DFT results

With r2SCAN+rVV10, we obtain for C₁₅H₁₄N₂O (space group P-1) a B/G of 2.40, a longitudinal acoustic velocity of 3.86 km/s, a transverse sound velocity of 2.00 km/s, an average elastic wave velocity vm of 2.23 km/s, a Debye temp. of 321 K and a minimum lattice thermal conductivity of 1.0 W/m·K.

Calculations on Fe₃Ir₂Rh (space group Cmmm) with r2SCAN yield a Fermi-level DOS including spin-orbit effects of 0.29 per eV per atom and a cohesion energy calculated with SO coupling of 5.51 eV atom⁻¹.

With r2SCAN, we obtain for Al₂CuLaSi (space group I4mm) a formation energy per atom of -0.6 eV atom⁻¹.

With r2SCAN, we obtain for O₃TaZn (space group P-1) a bulk modulus of 161 GPa.

With r2SCAN+rVV10, we obtain for BiIn2S4 (space group P4/nnc) an elastic constant C11 of 49.2 GPa, an elastic constant C12 of -0.5 GPa, an elastic constant C13 of 8.0 GPa, an elastic constant C33 of 89.3 GPa, an elastic constant C44 of 9.3 GPa and an elastic constant C66 of 10.1 GPa.

Calculations on Lu6Cu23 (space group Fm-3m) with r2SCAN yield a plasma energy of 3.95 eV, an rms Fermi velocity ⟨v_F²⟩^(1/2) of 3.97 ×10⁵ m/s and an electrical resistivity times electron MFP of 13.6 ×10⁻¹⁶ Ω m².

With r2SCAN, we obtain for AlMn₂Ni (space group I-4m2) a plasma energy of 2.45 eV, an rms Fermi velocity ⟨v_F²⟩^(1/2) of 2.93 ×10⁵ m/s, an electrical resistivity times electron MFP of 26.5 ×10⁻¹⁶ Ω m², a lowest plasma frequency ωp of 2.44 eV, a maximum Drude plasma frequency of 2.46 eV and a product of bulk resistivity and mean free path (ρ0λ) along the optimal axis of 26.2 ×10⁻¹⁶ Ω m².

With r2SCAN, we obtain for Al₈Cu₄Zr (space group I4/mmm) a width of the hyperbolic frequency range of 0.00 eV and a mean imaginary part of the interband dielectric function from 800 to 2500 nm of 57.

Calculations on Mo₃V (space group Immm) with r2SCAN yield an elastic constant C44 of 155 GPa, an elastic constant C55 of 89.8 GPa and an elastic constant C66 of 90.3 GPa.

With r2SCAN, we obtain for Al₈CoCu₂ (space group C2/m) a Co–Al nearest-neighbor distance of 2.36 Å and a Cu–Al nearest-neighbor distance of 2.52 Å.

Calculations on Au₄CaZn₉ (space group I4/mcm) with r2SCAN yield a L* of 85, an a* coordinate in CIELAB color space of -2, a b* value of 2 and a C* (CIELAB color) of 3.

Calculations on SrRhTeO6 (space group P-31c) with r2SCAN yield a B/G of 2.23, a longitudinal acoustic velocity of 5.55 km/s, a transverse sound velocity of 2.94 km/s, an average elastic wave velocity vm of 3.29 km/s, a Debye temp. of 405 K and a minimum lattice thermal conductivity of 1.1 W/m·K.

Calculations on F₉O₃Ru₄ (space group P1) with r2SCAN yield an elastic constant C45 of -5.4 GPa, an elastic constant C46 of 5.7 GPa and an elastic constant C56 of -39.5 GPa.

With r2SCAN, we obtain for CeP₂Ru₂ (space group I4/mmm) (remark: metallic, and in good metals electrons carry most of the heat) a B/G of 1.38, a longitudinal acoustic velocity of 5.77 km/s, a transverse sound velocity of 3.50 km/s, an average elastic wave velocity vm of 3.87 km/s, a Debye temp. of 456 K and a minimum lattice thermal conductivity of 1.1 W/m·K.

Calculations on La₂Si (space group C2/m) with r2SCAN yield a ρλ figure of merit along the worst transport axis of 165 ×10⁻¹⁶ Ω m².

With r2SCAN+rVV10, we obtain for AgBaBrSe (space group R-3m) a cell volume per atom of 31 A^3/atom.

Calculations on Au₂Ca₂Hg₃ (space group Cmmm) with r2SCAN yield a real permittivity ε′ at 633 nm of -12 and an absorptive part ε2 of the complex permittivity for 633 nm light of 18.

Calculations on Cl₈Fe₂Fr (space group C2/m) with r2SCAN+U+rVV10 yield a magnitude of the spin contribution to the iron magnetic moment in the presence of SOC of 3.79 Bohr magnetons.

With r2SCAN, we obtain for GdPdSn (space group Pnma) a calculated Eg of 0.0 eV.

With r2SCAN+U+rVV10, we obtain for AgBr₅MnTl (space group C2/c) a Mn quadrupolar coupling magnitude of 6.07 MHz and a highest ν_NQR(Mn) of 1.72 MHz.

Calculations on Co₃La₄O₁₂Ru (space group P-1) with r2SCAN+U yield a conduction-band effective mass of 4.10 m_e.

Calculations on CuPS₅Ta (space group P-1) with r2SCAN+rVV10 yield a bulk modulus of 27 GPa.

With r2SCAN+U, we obtain for CoO₄Ru (space group I4₁md) a formation energy per atom of -1.1 eV atom⁻¹.

Calculations on AlAuCaGa₂ (space group Imm2) with r2SCAN yield a real permittivity ε′ at 633 nm of 5.0 and an absorptive part ε2 of the complex permittivity for 633 nm light of 30.